DFT results

Hf3W3C5 (hafnium tungsten carbide) [Cm, #8], point defect W_Hf^0 (site 2 of 2), 33-atom cell, from the pure elements | r²SCAN | E_form: 2.64 eV
alpha-beryllium sulphate, point defect Be_i^0, 30-atom cell, from the pure elements | SevenNet-l3i5 (machine-learned potential) | E_form: -0.48 eV
Ge2Si3 [P-1], neutral Si vacancy (site 3 of 3), 30-atom cell, Ge-rich | SevenNet-0 (machine-learned potential) | E_form: 1.83 eV
Ni1 Se1 Te1 [P3m1, #156], point defect H_i^0, 27-atom cell, from the pure elements | r2SCAN+D3(BJ) | E_form: 0.78 eV